Relaxed structures from a DFT study of interstitial C near the interface of SiO2 on 4H-SiC(1-100)

They can include metastable forms and reference structures, such as a clean host or a free molecule. Learned potentials proposed many of the starting structures, and made any amorphous part.

A periodic cell (C81H4O69Si112, charge +2), relaxed in r2SCAN:
266
Lattice="12.3112 0 0 0 10.0772 0 -0.1149 0.7693 25.09" pbc="T T T"
Si 7.687 5.17 0.138
Si 4.519 5.328 0.157
C 7.852 7.033 0.161
C 1.511 7.222 0.231
C 4.617 7.225 0.16
H 3.041 10.063 0.159
Si 1.45 5.391 0.373
C 11.991 4.559 0.67
C 10.744 6.751 0.809
C 10.664 5.382 0.87
C 6.095 4.601 1.007
Si 6.21 7.802 1.009
Si 12.214 2.645 1.11
Si 6.109 2.716 1.105
Si 3.004 2.804 1.12
C 9.316 4.626 1.105
Si 3.083 7.814 1.141
C 6.183 9.686 1.144
Si 9.237 2.736 1.195
C 2.984 4.702 1.168
Si 9.217 7.719 1.246
Si 12.288 7.726 1.212
C 9.211 9.625 1.185
C 12.219 9.602 1.194
C 3.042 9.678 1.188
Si 1.485 0.218 2.035
Si 4.604 0.235 2.014
C 4.548 2.139 1.972
C 7.663 2.138 2.03
C 1.477 2.152 1.998
Si 7.682 0.214 2.083
Si 10.72 0.179 2.108
C 10.741 2.083 2.08
C 6.171 7.151 2.822
Si 3.049 5.299 2.948
Si 6.121 5.253 2.853
Si 9.176 5.261 2.941
C 3.062 7.179 2.916
C 9.184 7.144 3.018
C 0.014 7.158 3.008
Si 12.264 5.342 3.181
Si 1.497 2.725 3.814
Si 4.573 2.744 3.785
Si 7.656 2.736 3.816
Si 10.744 2.712 3.847
C 1.505 4.625 3.82
C 4.585 4.637 3.777
C 7.642 4.621 3.789
C 10.726 4.611 3.819
Si 4.624 7.79 3.777
Si 7.649 7.777 3.843
C 1.506 9.684 3.819
C 4.6 9.678 3.792
C 7.667 9.666 3.844
Si 1.555 7.806 3.867
Si 10.728 7.78 3.881
C 10.739 9.655 3.867
Si 3.058 0.224 4.703
Si 6.125 0.224 4.713
Si 9.197 0.214 4.749
Si 12.283 0.215 4.741
C 3.041 2.121 4.679
C 6.112 2.116 4.673
C 9.199 2.112 4.712
C 12.281 2.112 4.714
Si 4.592 5.262 5.578
Si 7.65 5.26 5.591
Si 10.73 5.261 5.645
C 7.657 7.15 5.605
C 10.748 7.145 5.631
C 1.523 7.157 5.626
C 4.603 7.157 5.561
Si 1.508 5.269 5.654
Si 3.041 2.732 6.473
Si 6.122 2.733 6.46
Si 9.203 2.73 6.502
Si 12.275 2.732 6.502
C 3.055 4.624 6.483
C 6.115 4.62 6.457
C 9.194 4.621 6.481
C 12.269 4.625 6.505
Si -0.029 7.777 6.53
Si 3.072 7.776 6.501
Si 6.129 7.777 6.492
Si 9.197 7.774 6.513
C -0.03 9.661 6.504
C 3.049 9.665 6.476
C 6.128 9.664 6.479
C 9.209 9.661 6.508
C 4.585 2.107 7.321
C 1.498 2.108 7.358
C 7.658 2.107 7.353
C 10.745 2.116 7.397
Si 1.509 10.29 7.389
Si 4.59 10.289 7.366
Si 7.665 10.291 7.386
Si 10.746 10.293 7.411
Si 6.116 5.25 8.242
Si 3.053 5.25 8.294
Si 9.201 5.255 8.281
Si 12.26 5.253 8.306
C -0.039 7.144 8.298
C 3.064 7.144 8.275
C 6.138 7.142 8.251
C 9.206 7.146 8.277
Si 1.486 2.721 9.141
Si 4.59 2.727 9.089
Si 7.658 2.73 9.135
C 7.649 4.617 9.1
C 4.594 9.64 9.126
Si 10.746 2.736 9.201
C 1.489 4.611 9.153
C 4.604 4.616 9.168
C 10.722 4.628 9.214
Si 1.514 7.768 9.17
Si 4.621 7.756 9.162
Si 7.669 7.771 9.168
Si 10.726 7.772 9.201
C 1.5 9.654 9.159
C 7.675 9.656 9.151
C 10.751 9.661 9.181
C 3.05 2.069 9.917
C 6.105 2.091 9.964
C 9.191 2.1 10.028
Si 3.059 10.249 10.02
Si 6.125 10.284 10.011
C -0.019 2.119 10.112
Si -0.028 10.291 10.096
Si 9.211 10.294 10.063
Si 1.481 5.254 10.932
Si 7.641 5.253 10.859
C 1.515 7.145 10.941
C 4.661 7.131 10.941
C 7.676 7.151 10.945
Si 4.643 5.239 10.997
Si 10.713 5.276 11.033
C 10.707 7.169 10.999
Si 3.033 2.717 11.623
Si 6.062 2.691 11.727
Si 9.205 2.7 11.81
C 3.03 4.605 11.754
C 9.116 4.577 11.784
Si 3.106 7.714 11.79
Si -0.036 7.78 11.823
Si 6.17 7.816 11.849
C 3.071 9.586 11.796
C 6.134 9.69 11.775
C 9.215 9.709 11.848
Si -0.02 2.77 11.94
C 6.201 4.565 11.866
C -0.049 4.665 11.93
Si 9.171 7.833 11.888
C -0.026 9.642 11.886
C 4.51 2.104 12.599
C 7.598 2.126 12.642
C 1.606 2.064 12.653
C 10.731 2.099 12.728
Si 1.563 10.238 12.688
Si 4.586 10.291 12.665
Si 7.643 10.338 12.695
Si 10.756 10.302 12.807
O 8.691 4.958 13.155
O 3.274 6.938 13.24
O 12.224 7.113 13.321
Si 7.15 4.459 13.537
Si 2.98 5.347 13.469
O 6.383 7.498 13.474
O 8.975 7.569 13.517
Si 0.067 5.514 13.623
H 10.662 2.493 13.752
O 7.301 2.846 13.893
O 2.114 2.533 13.955
Si 3.759 2.781 14.137
H 4.616 9.829 14.068
O 1.548 5.258 14.206
O 1.714 9.716 14.209
O 7.607 9.719 14.207
O 3.995 4.41 14.339
Si 7.658 8.088 14.355
O 10.81 9.814 14.373
O 11.349 5.066 14.784
O 6.648 5.123 14.885
O 4.19 2.067 15.496
Si 1.754 8.992 15.647
O 2.803 7.75 15.733
O 7.665 7.789 15.947
O 0.242 8.477 15.936
Si 11.193 9.365 15.889
Si 11.294 4.633 16.34
O 11.018 3.037 16.429
Si 6.084 5.156 16.395
O 5.082 6.43 16.446
O 9.986 8.606 16.621
O 2.251 10.112 16.723
O 11.536 0.561 16.809
Si 3.992 7.538 16.822
Si 4.164 2.829 16.924
O 5.438 3.791 16.974
O 2.906 3.84 17.069
O 0.404 4.914 17.105
O 10.071 5.355 17.086
O 4.599 9.043 17.129
O 7.374 5.246 17.317
Si 8.541 8.273 17.261
Si 11.672 1.986 17.468
Si 3.532 10.157 17.721
O 0.887 2.423 17.791
Si 1.489 3.927 17.804
O 4.117 1.576 17.958
Si 8.769 5.457 18.038
O 7.853 9.553 18.031
O 3.267 7.081 18.207
O 8.703 7.069 18.374
O 10.95 2.046 18.918
O 8.844 4.28 19.182
O 3.065 9.578 19.173
O 1.766 4.411 19.336
Si 3.309 8.012 19.526
Si 8.03 10.08 19.574
O 7.874 1.657 19.807
O 9.565 9.65 19.872
O 4.757 7.867 20.188
Si 8.501 3.131 20.309
O 11.813 8.155 20.269
Si 11.235 2.11 20.506
O 2.139 7.48 20.483
O 7.046 9.172 20.544
Si 1.156 4.327 20.806
Si 10.788 9.302 20.838
O 0.148 3.082 20.946
Si 0.66 7.332 21.049
O 9.866 2.728 21.115
Si 6.066 7.981 21.093
O 11.575 10.704 21.08
O 0.367 5.72 21.178
O 6.641 6.462 21.214
O 7.616 3.984 21.413
O 2.362 4.126 21.927
O 9.051 6.277 21.912
Si 7.633 5.487 22.04
O 10.154 8.723 22.207
O 0.682 7.929 22.553
O 5.574 8.285 22.61
Si 9.607 7.41 22.924
H 11.424 4.127 23.069
O 2.984 8.976 23.098
Si 2.711 4.5 23.434
O 10.958 6.605 23.441
Si 1.461 8.824 23.618
Si 4.517 8.939 23.609
O 7.39 5.425 23.675
O 3.948 5.517 23.729
O 0.802 10.313 23.683
O 4.985 10.509 23.716
Si 11.81 5.313 23.807
O 10.503 0.775 23.895
O 7.665 0.859 23.864
O 1.282 5.434 23.864
O 8.432 8.051 23.924
Si 6.188 1.134 24.536
O 2.783 3.316 24.545
Si 11.98 0.98 24.563
Si 9.087 1.163 24.601
O 5.973 2.747 24.713
O -0.095 2.596 24.757
O 9.145 2.798 24.804

A periodic cell (C81H4O69Si112, charge +2), relaxed in r2SCAN:
266
Lattice="12.3112 0 0 0 10.0772 0 -0.1149 0.7693 25.09" pbc="T T T"
Si 7.632 5.176 0.245
Si 4.505 5.293 0.186
C 7.738 7.079 0.233
C 1.469 7.185 0.223
C 4.59 7.204 0.159
H 3.018 10.042 0.165
Si 1.429 5.301 0.312
C 10.721 6.81 0.499
C 10.674 5.192 0.558
Si 6.081 2.7 1.141
Si 12.223 2.664 1.139
Si 2.998 2.786 1.116
C 6.073 4.59 1.073
C 9.278 4.599 1.125
C 12.1 4.598 1.105
Si 3.038 7.777 1.139
Si 6.126 7.796 1.08
Si 9.212 2.715 1.228
C 2.984 4.681 1.185
Si 9.184 7.745 1.231
Si 12.286 7.729 1.206
C 3.018 9.645 1.19
C 9.185 9.637 1.179
C 12.195 9.608 1.182
C 6.152 9.675 1.158
Si 1.469 0.202 2.039
Si 4.568 0.218 2.03
C 1.475 2.115 2
C 4.529 2.116 1.996
C 7.641 2.115 2.046
Si 7.652 0.201 2.098
Si 10.707 0.179 2.116
C 10.725 2.071 2.087
Si 6.091 5.23 2.901
C 3.034 7.148 2.915
C 6.134 7.13 2.859
Si 9.18 5.22 2.957
Si 12.238 5.21 2.958
Si 3.019 5.26 2.956
C 9.198 7.115 2.962
C 12.268 7.106 2.954
Si 1.484 2.714 3.815
Si 4.549 2.721 3.803
Si 7.64 2.714 3.835
C 1.477 4.602 3.821
C 4.561 4.612 3.804
C 7.631 4.603 3.799
C 10.71 4.593 3.836
Si 1.5 7.759 3.839
Si 4.581 7.766 3.797
Si 7.643 7.752 3.832
C 1.478 9.648 3.815
C 7.652 9.639 3.846
C 4.575 9.653 3.802
Si 10.724 2.704 3.858
Si 10.736 7.745 3.865
C 10.719 9.627 3.863
Si 3.027 0.195 4.707
Si 6.103 0.198 4.718
Si 12.264 0.193 4.74
C 3.019 2.091 4.689
C 6.095 2.091 4.682
C 9.181 2.087 4.722
C 12.264 2.088 4.715
Si 9.185 0.191 4.753
Si 1.48 5.234 5.62
Si 4.567 5.236 5.593
Si 7.643 5.234 5.602
Si 10.721 5.231 5.623
C 1.493 7.129 5.608
C 4.58 7.133 5.573
C 7.652 7.127 5.593
C 10.73 7.121 5.619
Si 3.02 2.712 6.478
Si 6.105 2.711 6.467
Si 9.189 2.712 6.509
Si 12.259 2.713 6.501
C 3.029 4.603 6.489
C 6.101 4.599 6.463
C 9.185 4.601 6.49
C 12.252 4.602 6.505
Si 12.264 7.75 6.52
Si 3.04 7.75 6.494
Si 6.114 7.754 6.485
Si 9.19 7.751 6.509
C 3.026 9.639 6.479
C 6.112 9.64 6.482
C 9.195 9.638 6.511
C 12.263 9.636 6.505
C 4.567 2.085 7.326
C 1.479 2.086 7.364
C 7.643 2.086 7.358
C 10.732 2.094 7.403
Si 1.489 10.269 7.391
Si 4.569 10.267 7.366
Si 7.652 10.27 7.386
Si 10.734 10.273 7.413
Si 6.104 5.23 8.244
C 6.127 7.122 8.248
Si 3.034 5.228 8.291
Si 9.191 5.234 8.28
Si 12.247 5.231 8.298
C 3.044 7.123 8.273
C 9.194 7.126 8.276
C 12.258 7.124 8.296
Si 1.47 2.702 9.143
Si 4.574 2.709 9.09
Si 7.645 2.712 9.135
C 7.637 4.599 9.103
C 4.578 9.621 9.129
Si 10.735 2.718 9.202
C 1.474 4.593 9.158
C 4.589 4.598 9.169
C 10.712 4.609 9.218
Si 1.498 7.748 9.168
Si 4.604 7.737 9.153
Si 7.658 7.753 9.165
Si 10.715 7.754 9.2
C 1.485 9.634 9.166
C 7.663 9.638 9.153
C 10.741 9.642 9.188
C 3.035 2.05 9.922
C 6.091 2.074 9.964
C 9.178 2.082 10.029
Si 3.043 10.23 10.025
Si 6.111 10.267 10.007
C -0.031 2.102 10.121
Si -0.038 10.276 10.104
Si 9.2 10.277 10.062
Si 1.47 5.239 10.933
Si 7.632 5.238 10.854
C 1.504 7.129 10.943
C 4.647 7.115 10.936
C 7.666 7.136 10.945
Si 4.632 5.222 10.992
Si 10.706 5.261 11.031
C 10.699 7.154 11.005
Si 3.02 2.7 11.624
Si 6.052 2.677 11.722
Si 9.195 2.687 11.805
C 3.02 4.589 11.757
C 9.109 4.563 11.778
Si 3.096 7.699 11.791
Si -0.043 7.768 11.826
Si 6.157 7.802 11.841
C 3.058 9.57 11.81
C 6.123 9.676 11.772
Si -0.029 2.757 11.946
C 6.193 4.551 11.864
C 12.253 4.653 11.94
Si 9.161 7.818 11.888
C -0.031 9.63 11.903
C 9.207 9.695 11.852
C 4.502 2.089 12.595
C 7.588 2.116 12.639
C 1.598 2.05 12.667
C 10.718 2.091 12.73
Si 1.558 10.223 12.716
Si 4.579 10.276 12.666
Si 7.633 10.329 12.688
Si 10.747 10.296 12.809
O 8.69 4.945 13.15
O 3.269 6.926 13.245
O 12.229 7.11 13.329
Si 7.148 4.446 13.524
Si 2.979 5.333 13.467
O 6.363 7.49 13.47
O 8.958 7.56 13.521
Si 0.071 5.511 13.626
H 10.644 2.486 13.753
O 7.294 2.835 13.892
O 2.114 2.527 13.965
Si 3.76 2.772 14.13
H 4.617 9.819 14.07
O 1.55 5.245 14.211
O 7.591 9.716 14.204
O 3.999 4.399 14.339
Si 7.635 8.086 14.341
O 1.725 9.726 14.257
O 10.812 9.837 14.387
O 11.365 5.096 14.813
O 6.666 5.126 14.873
O 4.208 2.054 15.484
Si 1.758 8.993 15.694
O 2.778 7.721 15.771
O 7.632 7.805 15.942
Si 11.178 9.407 15.907
O 0.23 8.525 15.99
Si 11.333 4.684 16.37
Si 6.114 5.144 16.381
O 5.082 6.391 16.45
O 11.008 3.097 16.467
O 9.95 8.656 16.618
Si 4.004 7.512 16.82
O 2.287 10.061 16.817
O 11.478 0.602 16.851
Si 4.213 2.817 16.908
O 5.498 3.767 16.964
O 2.962 3.832 17.069
O 0.454 4.922 17.134
O 10.135 5.452 17.127
O 4.653 9.008 17.074
Si 8.496 8.34 17.233
O 7.418 5.252 17.294
Si 11.687 2.036 17.475
O 0.926 2.413 17.73
Si 3.634 10.131 17.729
Si 1.543 3.912 17.804
O 4.201 1.56 17.939
Si 8.795 5.543 18.017
O 7.781 9.633 17.981
O 3.321 7.084 18.244
O 8.66 7.148 18.367
O 11.023 2.171 18.952
O 8.886 4.406 19.21
O 3.334 9.57 19.234
O 1.842 4.328 19.345
Si 8.052 10.209 19.488
Si 3.463 7.989 19.57
O 9.626 9.795 19.632
O 7.928 1.787 19.783
O 4.955 7.687 20.16
Si 8.584 3.236 20.303
O 11.822 8.217 20.279
Si 11.299 2.204 20.539
O 2.227 7.609 20.536
O 7.086 9.342 20.53
Si 10.772 9.397 20.676
Si 1.249 4.361 20.831
O 0.202 3.14 21.037
O 0.438 5.779 21.011
Si 0.719 7.38 21.024
O 11.552 0.68 21.072
O 9.921 2.829 21.137
Si 6.19 8.095 21.102
O 7.198 6.79 21.369
O 7.768 4.134 21.473
O 2.457 4.181 21.929
O 9.803 8.852 21.898
Si 7.737 5.542 22.227
O 0.608 7.9 22.556
O 5.524 8.315 22.555
O 9.361 6.258 22.666
H 11.585 5.072 22.997
Si 9.318 7.968 23.069
O 2.939 8.96 23.104
Si 2.742 4.52 23.482
Si 1.413 8.796 23.634
Si 4.476 8.927 23.615
O 0.741 10.293 23.672
O 4.967 10.492 23.72
O 4.088 5.436 23.759
O 7.296 5.441 23.764
Si 10.676 5.892 23.776
O 10.455 0.752 23.891
O 7.636 0.924 23.864
O 1.441 5.433 23.897
O 8.029 8.314 23.927
O 10.698 7.655 24.007
Si 11.952 1.011 24.563
Si 6.149 1.135 24.556
Si 9.057 1.207 24.613
O 2.834 3.273 24.552
O 12.13 2.641 24.746
O 5.946 2.747 24.738
O 9.137 2.839 24.8

A periodic cell (C81H4O69Si112, charge +1, net moment 1 μB), relaxed in r2SCAN:
266
Lattice="12.3112 0 0 0 10.0772 0 -0.1149 0.7693 25.09" pbc="T T T"
C 9.221 4.611 0.019
Si 10.906 5.511 0.017
Si 4.527 5.283 0.139
C 4.63 7.197 0.141
C 7.814 7.089 0.159
C 1.527 7.214 0.231
H 3.063 10.057 0.175
Si 1.516 5.327 0.276
C 10.785 7.164 0.665
C 6.132 4.584 0.978
C 12.235 4.6 1.016
Si 6.183 7.801 1.018
Si 6.127 2.691 1.107
Si 12.287 2.681 1.109
Si 3.042 2.804 1.104
Si 3.09 7.787 1.129
C 3.049 4.694 1.167
Si 0.054 7.835 1.222
C 3.068 9.658 1.199
C 6.174 9.663 1.157
C 12.293 9.678 1.214
Si 9.201 7.754 1.269
C 9.195 9.624 1.251
Si 9.221 2.436 1.363
C 9.21 4.255 1.372
Si 4.612 0.224 2.025
C 1.531 2.139 2.005
C 4.576 2.125 1.981
Si 10.776 0.141 2.135
Si 1.535 0.24 2.053
Si 7.65 0.153 2.128
C 7.604 2.041 2.119
C 10.822 2.024 2.127
Si 6.146 5.231 2.836
C 6.185 7.128 2.823
Si 12.279 5.235 2.891
Si 3.065 5.268 2.933
C 3.081 7.156 2.912
Si 9.208 5.222 3.006
C 0.017 7.126 2.967
C 9.213 7.097 3.01
Si 1.527 2.729 3.807
Si 4.592 2.726 3.789
C 1.511 4.616 3.797
C 4.615 4.616 3.775
C 7.649 4.585 3.807
C 10.769 4.588 3.823
Si 7.667 7.733 3.847
Si 1.553 7.767 3.843
Si 4.63 7.766 3.777
C 1.528 9.658 3.825
C 4.617 9.656 3.803
Si 7.657 2.699 3.865
Si 10.777 2.696 3.87
Si 10.777 7.731 3.869
C 7.677 9.616 3.877
C 10.762 9.612 3.884
Si -0.001 0.19 4.745
Si 3.071 0.201 4.708
Si 6.133 0.192 4.732
C 0.002 2.088 4.727
C 3.062 2.099 4.686
C 6.117 2.086 4.707
C 9.219 2.08 4.727
Si 9.22 0.178 4.755
Si 1.515 5.239 5.601
Si 4.608 5.237 5.572
Si 7.667 5.229 5.608
Si 10.763 5.23 5.62
C 1.533 7.133 5.614
C 4.619 7.134 5.564
C 7.675 7.117 5.611
C 10.767 7.115 5.629
Si -0.013 2.712 6.503
Si 3.057 2.715 6.471
Si 6.131 2.709 6.479
Si 9.223 2.708 6.511
C -0.02 4.601 6.502
C 3.065 4.606 6.474
C 6.128 4.596 6.469
C 9.219 4.597 6.485
Si -0.01 7.749 6.521
Si 9.221 7.745 6.51
Si 3.079 7.752 6.49
Si 6.142 7.751 6.493
C -0.012 9.636 6.51
C 3.065 9.641 6.482
C 6.142 9.637 6.495
C 9.226 9.634 6.517
C 4.596 2.085 7.336
C 1.517 2.087 7.365
C 7.675 2.085 7.364
C 10.766 2.093 7.405
Si 1.525 10.269 7.389
Si 4.601 10.267 7.371
Si 7.682 10.268 7.39
Si 10.765 10.27 7.411
Si 6.13 5.23 8.247
Si -0.035 5.232 8.295
Si 3.064 5.23 8.28
Si 9.218 5.232 8.278
C -0.025 7.124 8.299
C 3.075 7.124 8.273
C 6.152 7.121 8.256
C 9.22 7.124 8.279
Si 1.502 2.703 9.141
Si 4.601 2.71 9.095
Si 7.673 2.712 9.14
C 7.664 4.599 9.107
C 4.608 9.621 9.131
Si 10.762 2.718 9.202
C 1.504 4.594 9.153
C 4.614 4.599 9.17
C 10.738 4.609 9.217
Si 1.526 7.749 9.167
Si 4.631 7.737 9.158
Si 7.684 7.752 9.168
Si 10.741 7.753 9.198
C 1.514 9.635 9.162
C 7.69 9.638 9.158
C 10.764 9.642 9.183
C 3.064 2.053 9.926
C 6.118 2.075 9.972
C 9.206 2.085 10.035
Si 3.073 10.233 10.019
Si 6.137 10.268 10.013
C -0.003 2.102 10.115
Si -0.016 10.274 10.091
Si 9.225 10.278 10.064
Si 1.493 5.24 10.928
Si 7.652 5.239 10.862
C 1.527 7.13 10.942
C 4.671 7.117 10.941
C 7.688 7.137 10.948
Si 4.653 5.224 10.994
Si 10.724 5.262 11.033
C 10.718 7.154 11.002
Si 3.045 2.705 11.627
Si 6.073 2.679 11.731
Si 9.216 2.69 11.814
C 3.04 4.592 11.756
C 9.125 4.566 11.792
Si 3.117 7.702 11.789
Si -0.025 7.765 11.823
Si 6.18 7.804 11.847
C 3.085 9.573 11.793
C 6.144 9.678 11.778
Si -0.007 2.758 11.938
C 6.21 4.553 11.869
C -0.037 4.651 11.93
Si 9.183 7.82 11.89
C -0.019 9.628 11.88
C 9.227 9.697 11.851
C 4.522 2.093 12.607
C 7.61 2.119 12.648
C 1.618 2.05 12.655
C 10.744 2.091 12.727
Si 1.57 10.224 12.671
Si 4.595 10.28 12.667
Si 7.654 10.33 12.694
Si 10.769 10.295 12.804
O 8.694 4.951 13.163
O 3.284 6.931 13.244
O 12.233 7.099 13.323
Si 7.15 4.454 13.545
Si 2.99 5.339 13.467
O 6.39 7.489 13.473
O 8.982 7.563 13.521
Si 0.079 5.499 13.622
H 10.679 2.481 13.753
O 7.309 2.84 13.899
O 2.127 2.509 13.962
Si 3.769 2.774 14.145
H 4.62 9.818 14.07
O 1.561 5.247 14.205
O 1.706 9.67 14.176
O 7.615 9.715 14.207
O 4.003 4.404 14.339
Si 7.662 8.084 14.352
O 10.826 9.831 14.376
O 11.368 5.042 14.785
O 6.629 5.119 14.888
O 4.206 2.089 15.515
Si 1.749 9.003 15.636
O 2.788 7.758 15.758
O 7.651 7.796 15.945
Si 11.187 9.394 15.901
O 0.237 8.511 15.959
Si 11.292 4.649 16.354
Si 6.073 5.18 16.405
O 10.977 3.063 16.476
O 5.068 6.454 16.471
O 9.971 8.62 16.595
O 2.256 10.178 16.64
O 11.486 0.586 16.838
Si 4.149 2.859 16.941
Si 3.968 7.553 16.862
O 5.423 3.824 17
O 10.067 5.423 17.045
O 2.884 3.857 17.083
O 0.394 4.919 17.132
Si 8.53 8.309 17.247
O 4.561 9.066 17.162
O 7.375 5.273 17.308
Si 11.645 2.009 17.508
Si 3.482 10.197 17.702
O 0.873 2.421 17.78
Si 1.473 3.927 17.846
O 4.096 1.6 17.968
Si 8.777 5.509 18.014
O 7.846 9.605 17.99
O 3.234 7.103 18.243
O 8.693 7.114 18.363
O 10.949 2.087 18.964
O 2.895 9.628 19.107
O 8.883 4.337 19.152
O 1.745 4.364 19.378
Si 3.206 8.091 19.528
Si 8.02 10.161 19.527
O 7.865 1.738 19.73
O 9.543 9.707 19.841
O 4.671 8.093 20.161
Si 8.48 3.201 20.269
O 11.768 8.188 20.289
O 2.084 7.554 20.52
O 7 9.308 20.498
Si 11.2 2.163 20.565
Si 10.743 9.336 20.841
Si 1.146 4.346 20.874
O 6.611 6.591 20.92
O 0.11 3.114 21.021
Si 6.015 8.106 21.005
O 11.503 0.667 21.13
O 9.804 2.784 21.126
O 0.351 5.747 21.123
Si 0.604 7.346 21.093
O 7.521 4.074 21.298
O 2.396 4.117 21.927
Si 7.466 5.601 21.867
O 8.924 6.309 21.952
O 10.053 8.741 22.173
O 0.606 7.989 22.575
O 5.578 8.282 22.561
Si 9.524 7.446 22.931
O 2.981 8.957 23.086
O 6.92 5.639 23.424
Si 2.734 4.507 23.454
O 10.839 6.617 23.52
Si 1.455 8.829 23.632
Si 4.517 8.911 23.589
O 4.082 5.42 23.727
O 0.837 10.348 23.711
O 5.001 10.48 23.718
O 7.675 0.789 23.875
O 1.477 5.461 23.869
O 8.351 8.145 23.921
O 10.525 10.809 23.946
H 9.191 4.54 24.412
Si 6.202 1.095 24.545
Si 12.013 1.033 24.577
Si 9.091 1.056 24.635
O 2.85 3.275 24.551
O 6.035 2.714 24.723
O 12.173 2.664 24.734
O 9.105 2.67 24.914
Si 7.339 6.068 24.939
